Simulation summary

The band of the skeletal bend at CH bonded to two C and Ir (mixed with the antisymmetric Ir-C stretch of CH bonded to two C and Ir; the 2nd highest in wavenumber of 4 such; 2 modes per cell) at the reacting site after the step O-H* + Ir(MeCp)(chd) → O-Ir(chd)* + MeCpH (chd = 1,3-cyclohexadiene) on α-cristobalite SiO$_2$(101) surface with 4.9 single silanol groups per nm² (cell covering 1.6 square nanometres) was studied in r2SCAN+rVV10 (remark: such values missed their lab check in r2SCAN+rVV10; the product may have lower forms; less sure, as it couples to atoms that were held), where its harmonic wavenumber of the band's lowest mode equals 616 cm-1 and its harmonic wavenumber of the band's highest mode equals 639 cm-1.